First-principles data

a shorted capacitor of polar (Pca21) ZrO2 (001) between W(110) electrodes (8 cation planes thick, bcc W strained to fit the film, abrupt single-domain model, polarization counted from cubic fluorite, with 1/2 F added for each outermost cation at its top interface, polarized away from the top interface) was studied in r²SCAN+rVV10 (remark: not checked against measurements), where its change in conduction band offset at the top electrode relative to the stoichiometric interface equals -0.28 eV.
Within r2SCAN, the O(i)–In(Si) pair in silicon (μ_tot(q = +1) = 0 μB, μ_tot(q = 0) = 1 μB) (remark: one charge would lose its carrier to a band; such values missed their lab check) is found to have a relaxation energy in charge state +1, from the equilibrium geometry of charge state 0 of 0.10 eV, a Huang–Rhys factor S for relaxation in charge state +1 from the geometry of charge state 0 of 7.7, an accepting-mode phonon energy ħΩ for charge state +1, along the +1/0 configuration coordinate of 13 meV, a relaxation energy in charge state 0, from the equilibrium geometry of charge state +1 of 0.22 eV, a Huang–Rhys factor S for relaxation in charge state 0 from the geometry of charge state +1 of 12 and an accepting-mode phonon energy ħΩ for charge state 0, along the +1/0 configuration coordinate of 17 meV.